DFT results

Formula	Space group	Case	Method	Remark	²⁷Al isotropic hyperfine coupling constant [MHz]	Axial part b of the aluminum-27 hyperfine interaction (A∥ = A_iso + 2b) [MHz]
2H-aluminium nitride	-	(Li_Al–S_N) defect complex, charge +1, spin 1, about Cs symmetry, nucleus: Al with 4 N at 1.87 to 1.89 Å, 1.89 Å from the atom with the most spin, mean of 4 alike	HSE	the isotropic part lacks core polarization	-14.0	0.43
alpha-aluminum(III) oxide	R-3c	Mo_Al center, charge +2, spin 1/2, about C1 symmetry, nucleus: Al with 6 O at 1.80 to 2.06 Å, 2.89 Å from the atom with the most spin	HSE	the isotropic part lacks core polarization	20.0	1.30